PBE+D3(BJ) gives a two-dimensional crystal of ordered W0.5Mo0.5Te2 (space group C2/m) (2-layer) a ⟨dNN⟩ of 2.720 Å, a distance between the outermost atomic planes of 10.51 Å and an average interlayer spacing of 6.859 Å.
PBEsol gives the (311) face of gold germanide AuGe2 (space group Fm-3m) (film 9.3 angstroms in thickness) a ⟨dNN⟩ of 2.584 Å, a z_max − z_min of the slab's atomic positions of 7.940 Å and a separation of the closest pair of atoms of 2.492 Å.
PBEsol gives the (10-10) surface of NiAs-type NiBi (space group P63/mmc) (7.1 Å film) a ⟨dNN⟩ of 2.572 Å, a z_max − z_min of the slab's atomic positions of 5.785 Å and a separation of the closest pair of atoms of 2.489 Å.
PBE+D3(BJ) predicts that a two-dimensional crystal of LaYC2I2 (space group Cm) (2-layer) has a ⟨dNN⟩ of 2.302 Å, a distance between the outermost atomic planes of 17.74 Å and an average interlayer spacing of 10.56 Å.
PBEsol gives the (010) surface of PdAuSn8 (space group C222) (5.8 Å film) a ⟨dNN⟩ of 2.750 Å, a z_max − z_min of the slab's atomic positions of 2.753 Å and a separation of the closest pair of atoms of 2.740 Å.
r2SCAN gives the (010) face of Ca-Au compound Ca3Au (space group Pnma) (film 14.6 angstroms in thickness) a ⟨dNN⟩ of 3.005 Å, a z_max − z_min of the slab's atomic positions of 13.35 Å and a separation of the closest pair of atoms of 2.964 Å.
PBEsol gives the (100) face of HgZn2SeTe2 (space group Imm2) (film 4.3 angstroms in thickness) a ⟨dNN⟩ of 2.509 Å, a z_max − z_min of the slab's atomic positions of 2.832 Å and a separation of the closest pair of atoms of 2.365 Å.
PBE predicts that the (010) face of strontium palladium zinc silicide Sr2PdZnSi6 (space group Cm) (film 6.6 angstroms in thickness) has a ⟨dNN⟩ of 2.620 Å, a z_max − z_min of the slab's atomic positions of 4.465 Å and a separation of the closest pair of atoms of 2.389 Å.
PBE gives the (001) face of rock salt titanium nitride (space group Fm-3m) (film 10.6 angstroms in thickness) a ⟨dNN⟩ of 2.079 Å, a z_max − z_min of the slab's atomic positions of 8.617 Å and a separation of the closest pair of atoms of 2.007 Å.
PBEsol gives a (110) film of BeOs2Si (about 8 Å thick (on the ordered crystal's own axes), with Ge for the outermost Be) a ⟨dNN⟩ of 2.448 Å, a distance between the outermost atomic planes of 7.111 Å and a distance from a substituted site to the nearest host atom in the film of 2.543 Å.
PBE predicts that the (110) surface of W2MoSi6 (space group C2/m) (8.5 Å film) has a ⟨dNN⟩ of 2.527 Å, a z_max − z_min of the slab's atomic positions of 7.922 Å and a separation of the closest pair of atoms of 2.465 Å.
r2SCAN predicts that the (100) face of In3PAsSb (space group Imm2) (film 8.9 angstroms in thickness) has a ⟨dNN⟩ of 2.624 Å, a z_max − z_min of the slab's atomic positions of 7.310 Å and a separation of the closest pair of atoms of 2.523 Å.
PBEsol predicts that the (11-20) surface of Al2CS (space group R3m) (6.9 Å film) has a ⟨dNN⟩ of 1.998 Å, a z_max − z_min of the slab's atomic positions of 5.597 Å and a separation of the closest pair of atoms of 1.846 Å.
PBEsol gives the (11-20) face of In2CS (space group R3m) (film 5.7 angstroms in thickness) a ⟨dNN⟩ of 2.235 Å, a z_max − z_min of the slab's atomic positions of 4.130 Å and a separation of the closest pair of atoms of 2.108 Å.
PBE predicts that the (11-20) face of zinc silicon nitride (space group P3m1) (film 7.7 angstroms in thickness) has a ⟨dNN⟩ of 1.775 Å, a z_max − z_min of the slab's atomic positions of 6.743 Å and a separation of the closest pair of atoms of 1.642 Å.
PBE gives the (010) face of barium cobalt manganese germanide BaCoMnGe2 (space group Fdd2) (film 5.3 angstroms in thickness) a ⟨dNN⟩ of 2.571 Å, a z_max − z_min of the slab's atomic positions of 3.919 Å and a separation of the closest pair of atoms of 2.377 Å.